Simulation summary

Task: estimate the r2SCAN result for KHgInO3 (space group P-1, no. 2).
Answer: calculated E_g 2.04 eV